Simulation summary

Ca2BiTaO6 (I4/m) | SevenNet-l3i5 (machine-learned potential) | volume per atom 14.4 A^3/atom
Ga2AlAs3 (P3m1), -2.4% biaxial strain in the (10-10) plane, other dimensions held | PET-OMAD-S (machine-learned potential) | lowest q = 0 optical phonon frequency ν_opt (minus sign if imaginary) 47.60 cm⁻¹